Computed values

magnesium solute at the Σ9 (221)[1-10] coincidence-site-lattice symmetric tilt boundary in bcc molybdenum, one solute atom per 0.89 nm² by r2SCAN (remark: not checked against measurements) -> segregation energy to the free surface, referenced to a substitutional solute in bulk Mo, without solute migration to another surface site after cleavage (negative favours segregation) -1.44 eV